Calculated properties

| Crystal | Space group | System | Functional | Defect formation enthalpy ΔHf [eV] |
|---|---|---|---|---|
| Sr2PtNiO6 | #148 | neutral O vacancy defect, 40-atom supercell, elemental reference states | r2SCAN | 1.3 |
| Y3NiSn5 | P31m | neutral Sn vacancy (10-fold site), 27-atom cell, from the pure elements | MACE-MPA-0 (machine-learned potential) | 0.7 |